formula  space group  case  functional  substitution energy [eV]
Ti8C4N3O  R-3m  B_C (site 1 of 2), 1/8 substitution  r2SCAN meta-GGA  1.24